compound & symmetry & system & functional & remark & result \\
\hline
TiTaC2 & R-3m & - & GGA-PBEsol & - & DOS near E_F (about ±0.2 eV) 0.297 states/eV per atom; mean Fermi speed 6.729 10⁵ m/s \\
Sn2ZnSeTe2 & P-3m1 & - & GGA-PBE & doubtful & DOS near E_F (about ±0.2 eV) 0.120 states/eV per atom \\
MoReS2Se2 & P-6m2 & - & r2SCAN meta-GGA & - & DOS near E_F (about ±0.2 eV) 0.381 states/eV per atom \\
Mo6AlIn & Pm-3 & on the lattice of Nb6AlIn & r2SCAN meta-GGA & - & DOS near E_F (about ±0.2 eV) 0.621 states/eV per atom \\
ThSi2 (thorium disilicide) & I4/mmm & - & r2SCAN meta-GGA & doubtful & DOS near E_F (about ±0.2 eV) 0.608 states/eV per atom \\
NaI3 & I4/mmm & - & PBE+D3(BJ) & doubtful & DOS near E_F (about ±0.2 eV) 0.272 states/eV per atom \\
Fe2OSe & I-4m2 & - & DFT-LDA & not the ground state & DOS near E_F (about ±0.2 eV) 1.083 states/eV per atom; mean Fermi speed 1.300 10⁵ m/s \\
Na2V2O3S3 & R3m & - & GGA-PBEsol & doubtful & DOS near E_F (about ±0.2 eV) 0.302 states/eV per atom \\
BaVSe3 & P6_3/mmc & spins alternating (0001) planes & DFT-LDA & - & DOS near E_F (about ±0.2 eV) 0.863 states/eV per atom; maximum atom-resolved spin moment 0.608 μB; ΔE with respect to the FM-initialized state 9.03 meV per V atom \\
Hf2NbMoSi4 & Pmmm & - & GGA-PBE & - & DOS near E_F (about ±0.2 eV) 0.636 states/eV per atom \\
NiSi2 (nickel disilicide) & Fm-3m & - & revPBE & - & DOS near E_F (about ±0.2 eV) 0.305 states/eV per atom; mean Fermi speed 6.905 10⁵ m/s \\
NbSiC2 & R3m & - & LDA (VWN) & - & DOS near E_F (about ±0.2 eV) 0.472 states/eV per atom; mean Fermi speed 3.338 10⁵ m/s \\
Ni2AgSn & Fm-3m & +3% uniaxial strain along [111], other dimensions held & WC & - & DOS near E_F (about ±0.2 eV) 0.569 states/eV per atom; mean Fermi speed 6.116 10⁵ m/s \\
Hf2TaNbC4 & C2/m & -1.5% biaxial strain in the (001) plane & BLYP & - & DOS near E_F (about ±0.2 eV) 0.293 states/eV per atom \\
HfSnSe2Te2 & - & sheet & GGA-PBEsol & - & DOS near E_F (about ±0.2 eV) 0.255 states/eV per atom \\
ReMoO6 & Pmm2 & -4.5% uniaxial strain along [010], other dimensions held & GGA-PBE & - & DOS near E_F (about ±0.2 eV) 0.153 states/eV per atom \\
AgAl3 & Pm-3m & - & r2SCAN meta-GGA & - & DOS near E_F (about ±0.2 eV) 0.322 states/eV per atom; mean Fermi speed 13.91 10⁵ m/s \\
AgCu2Ga & F-43m & - & r2SCAN meta-GGA & - & DOS near E_F (about ±0.2 eV) 0.254 states/eV per atom; mean Fermi speed 12.78 10⁵ m/s \\
PtTe & R-3m & -1% biaxial strain in the (0001) plane & GGA-PBEsol & - & DOS near E_F (about ±0.2 eV) 0.485 states/eV per atom; mean Fermi speed 8.051 10⁵ m/s \\
Cu2NiWO6 & R3 & - & r2SCAN meta-GGA & doubtful: the run may have ended in a false, metastable or unconverged electronic or spin state & DOS near E_F (about ±0.2 eV) 0.941 states/eV per atom; near-E_F spin polarization -1.39 %; maximum atom-resolved spin moment 0.377 μB \\
Zr4AlSiC2 & Pm & at 20 GPa & GGA-PBE & - & DOS near E_F (about ±0.2 eV) 0.277 states/eV per atom \\
Hf2Y & R-3m & - & LAK & - & DOS near E_F (about ±0.2 eV) 0.910 states/eV per atom; mean Fermi speed 3.268 10⁵ m/s \\
TiAgGa2 & Fm-3m & - & GGA-PBE & - & DOS near E_F (about ±0.2 eV) 0.843 states/eV per atom; mean Fermi speed 2.966 10⁵ m/s; near-E_F spin polarization 47.13 %; Hill-averaged shear modulus G_H 14.57 GPa; Young's modulus E in the Hill approximation 41.48 GPa; single-crystal elastic constant C11 101.9 GPa \\
Ti3Co3GeSi2 & P-6 & - & PW91 & - & DOS near E_F (about ±0.2 eV) 0.810 states/eV per atom; near-E_F spin polarization 4.82 %; maximum atom-resolved spin moment 0.131 μB \\
NbTaS2Se2 & P3m1 & -3% biaxial strain in the (0001) plane & r2SCAN meta-GGA & - & DOS near E_F (about ±0.2 eV) 0.791 states/eV per atom \\
ZrNb2 & Fd-3m & on the lattice of ZrV2 & r2SCAN meta-GGA & - & DOS near E_F (about ±0.2 eV) 1.294 states/eV per atom \\
Li2MgSb & P6_3/mmc & - & PW91 & - & DOS near E_F (about ±0.2 eV) 0.471 states/eV per atom \\
ordered Ta0.5Nb0.5O2 & Cmmm & - & GGA-PBEsol & - & DOS near E_F (about ±0.2 eV) 0.472 states/eV per atom \\
Cd2Mn2SeTe3 & P3m1 & - & GGA-PBE & - & DOS near E_F (about ±0.2 eV) 0.307 states/eV per atom; near-E_F spin polarization -2.06 %; maximum atom-resolved spin moment 4.247 μB \\
Ta3Ge2Si4 & Fmm2 & on the lattice of W3Ge2Si4 & WC & - & DOS near E_F (about ±0.2 eV) 0.264 states/eV per atom \\
Pt3Zn3Sn2 & Pm & - & GGA-PBEsol & - & DOS near E_F (about ±0.2 eV) 0.323 states/eV per atom \\
WHfS3Te & P3m1 & at 2 GPa & DFT-LDA & - & DOS near E_F (about ±0.2 eV) 0.414 states/eV per atom \\